Calculated properties

bare Ru(0001), surface Ru atom (bonded to 9 Ru, and to C of the adsorbate; level with the adsorbate-free surface's top heavy atom; one of 3 alike) beside intact adsorbed benzene, coverage 0.99 per nm²
functional: r2SCAN+rVV10
shortest Ru-Ru bond distance: 2.60 angstrom
length of the longest ruthenium–ruthenium bond: 2.76 angstrom
length of the Ru-C bond to the adsorbed species: 2.15 angstrom